Computed values

| compound | space group | system | functional | remark | highest spin moment of any atom [Bohr magnetons] |
|---|---|---|---|---|---|
| CdMnTe2(100) slab | Pmn2_1, orthorhombic | 4.6 Å thick film | DFT (PBE) | not the ground state | 4.210 |
| spinel magnesium thiochromite | - | - | WC | - | 2.826 |